DFT results

According to r²SCAN+rVV10, NbN (100) surface, bare before adsorption, with 10.3 × 10¹⁴ H atoms/cm² adsorbed (0.78 nm² supercell) (remark: a rebuilt layer, which a real surface needn't reach; from a provisional projection) has an ICOHP(H-Nb), mean for added H bonded to 1 Nb of -3.65 eV and a mean BO(H–Nb) by ICOBI, added H bonded to 1 Nb of 0.69. At the r²SCAN+rVV10 level, isopropyl alcohol adsorbate on the bare Pd(111) surface (adsorbed as the whole molecule, 0.95 per square nanometre) shows a length of the shortest adsorbate-to-surface O-Pd bond of 2.29 Å, a largest C-O bond length change, adsorbed minus free molecule of 0.022 Å and a largest C-H bond length change, adsorbed minus free molecule of 0.013 Å. According to optB88-vdW on rev-vdW-DF2 geometries, an ordered monolayer of C6H6O (R-OH → RO* + ½ H2, R = phenyl) on pristine Ru(0001) (4.54 molecules per square nanometre, with 2 in the computational cell) (remark: not checked against measurements) has a monolayer formation energy per molecule from the uncoated substrate and the vapor (negative values favorable) of -1.12 eV. According to hybrid DFT (HSE06), an N dangling bond (backed by two Si) near the interface of Si3N4 on GaN(1-100) (3.4 Å into the amorphous Si3N4 from interface 2) (remark: one site in one model; shallow levels aren't counted) has an equilibrium trap charge state with the Fermi level at Ev of GaN of 1 e and a stable charge state for the Fermi level at the GaN conduction band minimum of -1 e.